Computed values

Zr4S5Se3 (Pm) by r²SCAN0 => theoretical direct gap E_g,dir 2.249 eV
TiNBr (R-3m), on the lattice of ZrNBr by r²SCAN+D3(BJ) => theoretical direct gap E_g,dir 1.462 eV